Calculated properties

Calculations on the (100) surface of BeCu2Br4 [I-42m] (8.4 Å film) with SCAN+rVV10 yield an ionization potential of 5.80 eV.

Calculations on the (11-20) surface of Pb4SnS4Te [R3m] (8.5 Å film) with r2SCAN meta-GGA yield an ionization potential of 4.52 eV.

With TASK, we obtain for the (10-10) surface plane of NaSrBi [P-62m, No. 189] (14.4 Å film) an ionization potential of 2.71 eV.

Calculations on the (1 1 0) surface plane of tetragonal sodium tetrahydridoborate [P4_2/nmc, No. 137] (9.0 Å film) with sX-LDA yield an ionization potential of 7.88 eV.

With HSE06 hybrid DFT, we obtain for the (11-20) surface of Cd4HgSe5 [R3m] (8.6 Å film) an ionization potential of 6.19 eV.

Calculations on a two-dimensional crystal of SnPtS2Se2 [C2/m, No. 12] (1 layer) with r2SCAN+D3(BJ) (remark: doubtful) yield an ionization potential of 5.87 eV.

Calculations on the (10-11) surface plane of ilmenite-type magnesium metagermanate [R-3, No. 148] (8.2 Å film) with HSE06 hybrid DFT yield an ionization potential of 7.00 eV.

Calculations on a two-dimensional crystal of ordered Hf0.6Zr0.2Ti0.2Se2 [Cm, No. 8] (1 layer) with r2SCAN+D3(BJ) yield an ionization potential of 5.78 eV.